Computed values

formula  space group  theory  calculated bandgap [eV]
Sr₂YPaP₄  No. 10  hybrid DFT (HSE06)  0.77